PET-OMat-S (machine-learned potential) gives monoclinic ordered Ta0.5Nb1.5CN (No. 8) ([010] axis strained uniaxially by +2%) a mean atomic volume of 13 Å3/atom.